First-principles data

tausonite (strontium titanium trioxide), Ti-site Si (Si_Ti), using elemental reference phases for the atomic chemical potentials by r2SCAN with HSE06 band edges (remark: not checked against measurements) -> formation energy with Fermi level in mid gap 2.09 eV, most stable charge with Fermi level in mid gap 0.00 e
trigonal lithium metaniobate, Nb-site Ti (Ti_Nb), using elemental reference phases for the atomic chemical potentials by r2SCAN with HSE06 band edges (remark: not checked against measurements) -> formation energy with Fermi level in mid gap 0.36 eV, most stable charge with Fermi level in mid gap -1 e
c-boron nitride, interstitial F (Fᵢ), using elemental reference phases for the atomic chemical potentials by rev-vdW-DF2 with HSE06 band edges (remark: a lower state may be missing; not checked against measurements) -> formation energy with Fermi level in mid gap 8.69 eV, most stable charge with Fermi level in mid gap 0.00 e
alpha-Al2O3 (space group R-3c), interstitial Na, with the pure elements as reservoirs by hybrid DFT (HSE06) (remark: a lower state may be missing; not checked against measurements) -> formation energy with Fermi level in mid gap 3.58 eV, most stable charge with Fermi level in mid gap 1 e, formation energy with Fermi level at valence band top (charge +1) -0.47 eV
tetraboron carbide (space group Cm), C-site Sn (Sn_C), substitutional 2a site bonded to 6 B, mean bond length at the site 1.74 Å, atoms exchanged with the pure elemental phases by rev-vdW-DF2 with HSE06 band edges (remark: not converged with the cell's size; not checked against measurements) -> formation energy with Fermi level in mid gap 5.98 eV, most stable charge with Fermi level in mid gap 0.00 e
ScAl7N8 (space group Cm), Cr on Al's site, an ordered alloy, on the 2a site with 4 N neighbours at a mean 1.91 Å, with the pure elements as reservoirs by r2SCAN with HSE06 band edges (remark: not checked against measurements) -> formation energy with Fermi level in mid gap 2.84 eV, most stable charge with Fermi level in mid gap 1 e
CuAu-ordered Ga₀.₅Al₀.₅As, interstitial Na (Naᵢ), ordered compound, μi set to the pure elements by hybrid DFT (HSE06) (remark: a lower state may be missing; not checked against measurements) -> formation energy with Fermi level in mid gap 0.87 eV, most stable charge with Fermi level in mid gap 1 e, formation energy with Fermi level at valence band top (charge +1) -0.05 eV
zinc blende indium monophosphide (space group F4̄3m), P-site C (C_P), using elemental reference phases for the atomic chemical potentials by hybrid DFT (HSE06) (remark: not checked against measurements) -> formation energy with Fermi level in mid gap 3.31 eV, most stable charge with Fermi level in mid gap -1 e, formation energy with Fermi level at valence band top (charge -1) 4.02 eV
3C-carborundum, Si-site In (In_Si), using elemental reference phases for the atomic chemical potentials by rev-vdW-DF2 with HSE06 band edges (remark: not checked against measurements) -> formation energy with Fermi level in mid gap 4.36 eV, most stable charge with Fermi level in mid gap -1 e
α-gallium sesquioxide (space group R3̄c), interstitial C (Cᵢ), using elemental reference phases for the atomic chemical potentials by rev-vdW-DF2 with HSE06 band edges (remark: a lower state may be missing; an unsure finite-size correction; not checked against measurements) -> formation energy with Fermi level in mid gap 1.54 eV, most stable charge with Fermi level in mid gap 4 e
red copper oxide (space group Pn3̄m), O-site S (S_O), using elemental reference phases for the atomic chemical potentials by hybrid DFT (HSE06) (remark: not checked against measurements) -> formation energy with Fermi level in mid gap 1.16 eV, most stable charge with Fermi level in mid gap 0.00 e, formation energy with Fermi level at valence band top (charge 0) 1.16 eV
Si2ON2 (space group Cmc21), S on N's site, with the pure elements as reservoirs by hybrid DFT (HSE06) (remark: not checked against measurements) -> formation energy with Fermi level in mid gap 3.73 eV, most stable charge with Fermi level in mid gap 1 e, formation energy with Fermi level at valence band top (charge +1) 0.43 eV, formation energy with Fermi level at valence band top (charge -1) 9.66 eV, formation energy with Fermi level at valence band top (charge -3) 20.79 eV
wurtzite zinc monoxide (space group P6₃mc), interstitial Ag (Agᵢ), using elemental reference phases for the atomic chemical potentials by r2SCAN with HSE06 band edges (remark: a lower state may be missing; not checked against measurements) -> formation energy with Fermi level in mid gap 2.97 eV, most stable charge with Fermi level in mid gap 1 e
cristobalite-like germanium(IV) selenide (space group I4̄2d), Se-site H (H_Se), using elemental reference phases for the atomic chemical potentials by hybrid DFT (HSE06) (remark: not checked against measurements) -> formation energy with Fermi level in mid gap 1.35 eV, most stable charge with Fermi level in mid gap -1 e, formation energy with Fermi level at valence band top (charge +1) 0.62 eV, formation energy with Fermi level at valence band top (charge 0) 1.58 eV, formation energy with Fermi level at valence band top (charge -1) 2.58 eV
α-diarsenic triselenide, Se-site Cl (Cl_Se), Wyckoff site 4e with 2 As neighbors at an average distance of 2.41 Å, chemical potentials set to those of the pure elements by r2SCAN+rVV10 with HSE06 band edges (remark: not checked against measurements) -> formation energy with Fermi level in mid gap -0.02 eV, most stable charge with Fermi level in mid gap 0.00 e
2H-tungsten(IV) selenide, Se-site Te (Te_Se), using elemental reference phases for the atomic chemical potentials by hybrid DFT (HSE06) (remark: not checked against measurements) -> formation energy with Fermi level in mid gap 0.89 eV, most stable charge with Fermi level in mid gap 0.00 e, formation energy with Fermi level at valence band top (charge 0) 0.89 eV
ordered InAs₀.₂₅P₀.₇₅ (space group P4̄3m), interstitial B (Bᵢ), ordered compound, μi set to the pure elements by rev-vdW-DF2 with HSE06 band edges (remark: a lower state may be missing; not checked against measurements) -> formation energy with Fermi level in mid gap 3.11 eV, most stable charge with Fermi level in mid gap 1 e
1T-hafnium(IV) sulfide (space group P3̄m1), interstitial Na (Naᵢ), using elemental reference phases for the atomic chemical potentials by hybrid DFT (HSE06) (remark: a lower state may be missing; not checked against measurements) -> formation energy with Fermi level in mid gap -1.79 eV, most stable charge with Fermi level in mid gap 1 e, formation energy with Fermi level at valence band top (charge +1) -2.71 eV
InAl7N8 (space group Cm), Ru on Al's site, an ordered alloy, on the 4b site with 4 N neighbours at a mean 1.90 Å, with the pure elements as reservoirs by hybrid DFT (HSE06) (remark: a hybrid suits this metal reservoir poorly; not checked against measurements) -> formation energy with Fermi level in mid gap 5.86 eV, most stable charge with Fermi level in mid gap 1 e, formation energy with Fermi level at valence band top (charge +2) 2.78 eV, formation energy with Fermi level at valence band top (charge +1) 3.59 eV, formation energy with Fermi level at valence band top (charge 0) 6.04 eV, formation energy with Fermi level at valence band top (charge -1) 9.24 eV
monoclinic zirconium(IV) oxide, Zr-site Zn (Zn_Zr), using elemental reference phases for the atomic chemical potentials by hybrid DFT (HSE06) (remark: a hybrid suits this metal reservoir poorly; not checked against measurements) -> formation energy with Fermi level in mid gap 7.85 eV, most stable charge with Fermi level in mid gap -2 e, formation energy with Fermi level at valence band top (charge 0) 10.32 eV, formation energy with Fermi level at valence band top (charge -2) 13.12 eV
alpha-germanium(II) telluride, Ge-site Ag (Ag_Ge), using elemental reference phases for the atomic chemical potentials by r2SCAN+rVV10 with HSE06 band edges (remark: not checked against measurements) -> formation energy with Fermi level in mid gap -0.31 eV, most stable charge with Fermi level in mid gap -1 e
zinc blende Ge₀.₅Si₀.₅, interstitial W (Wᵢ), using elemental reference phases for the atomic chemical potentials by hybrid DFT (HSE06) (remark: a lower state may be missing; a hybrid suits this metal reservoir poorly; not checked against measurements) -> formation energy with Fermi level in mid gap 3.99 eV, most stable charge with Fermi level in mid gap 0.00 e, formation energy with Fermi level at valence band top (charge +1) 3.68 eV, formation energy with Fermi level at valence band top (charge 0) 3.99 eV
hexagonal gallium mononitride, Ga-site Si (Si_Ga), using elemental reference phases for the atomic chemical potentials by rev-vdW-DF2 with HSE06 band edges (remark: not checked against measurements) -> formation energy with Fermi level in mid gap -1.77 eV, most stable charge with Fermi level in mid gap 1 e
HfO2 (space group Pca21), interstitial Al, with the pure elements as reservoirs by r2SCAN with HSE06 band edges (remark: a lower state may be missing; not checked against measurements) -> formation energy with Fermi level in mid gap 0.69 eV, most stable charge with Fermi level in mid gap 3 e
cubic zinc monoselenide, Zn-site Au (Au_Zn), using elemental reference phases for the atomic chemical potentials by rev-vdW-DF2 with HSE06 band edges (remark: not checked against measurements) -> formation energy with Fermi level in mid gap 2.31 eV, most stable charge with Fermi level in mid gap -1 e
2H-MoS2 (space group P63/mmc), Ge on S's site, with the pure elements as reservoirs by hybrid DFT (HSE06) (remark: not checked against measurements) -> formation energy with Fermi level in mid gap 2.91 eV, most stable charge with Fermi level in mid gap -1 e, formation energy with Fermi level at valence band top (charge 0) 3.42 eV, formation energy with Fermi level at valence band top (charge -1) 3.63 eV, formation energy with Fermi level at valence band top (charge -2) 4.65 eV
lead zirconate titanate 50/50 (space group R3m), Zr-site Al (Al_Zr), using elemental reference phases for the atomic chemical potentials by hybrid DFT (HSE06) (remark: a hybrid suits this metal reservoir poorly; not checked against measurements) -> formation energy with Fermi level in mid gap 2.46 eV, most stable charge with Fermi level in mid gap -1 e, formation energy with Fermi level at valence band top (charge +3) 2.65 eV, formation energy with Fermi level at valence band top (charge -1) 4.43 eV
3C-gallium monophosphide, P-site F (F_P), using elemental reference phases for the atomic chemical potentials by rev-vdW-DF2 with HSE06 band edges (remark: not checked against measurements) -> formation energy with Fermi level in mid gap -0.97 eV, most stable charge with Fermi level in mid gap 0.00 e
ordered Ga₀.₁₂₅Al₀.₈₇₅N (space group Cm), Ga-site La (La_Ga), ordered compound, μi set to the pure elements by rev-vdW-DF2 with HSE06 band edges (remark: not converged with the cell's size; not checked against measurements) -> formation energy with Fermi level in mid gap 1.62 eV, most stable charge with Fermi level in mid gap 0.00 e
zinc-blende CdS (space group F-43m), Si on Cd's site, with the pure elements as reservoirs by rev-vdW-DF2 with HSE06 band edges (remark: not checked against measurements) -> formation energy with Fermi level in mid gap 0.23 eV, most stable charge with Fermi level in mid gap 2 e
cubic Y2O3 (space group Ia-3), Al on Y's site, on the 8a site with 6 O neighbours at a mean 2.28 Å, with the pure elements as reservoirs by hybrid DFT (HSE06) (remark: a hybrid suits this metal reservoir poorly; not checked against measurements) -> formation energy with Fermi level in mid gap 3.30 eV, most stable charge with Fermi level in mid gap 0.00 e, formation energy with Fermi level at valence band top (charge +4) 0.83 eV, formation energy with Fermi level at valence band top (charge +3) 1.17 eV, formation energy with Fermi level at valence band top (charge +2) 1.52 eV, formation energy with Fermi level at valence band top (charge 0) 3.30 eV
diamond-cubic Ge (space group Fd-3m), Ba on Ge's site, with the pure elements as reservoirs by hybrid DFT (HSE06) (remark: an unsure finite-size correction; not converged with the cell's size; not checked against measurements) -> formation energy with Fermi level in mid gap 2.54 eV, most stable charge with Fermi level in mid gap -1 e, formation energy with Fermi level at valence band top (charge 0) 2.55 eV, formation energy with Fermi level at valence band top (charge -1) 2.92 eV, formation energy with Fermi level at valence band top (charge -2) 3.44 eV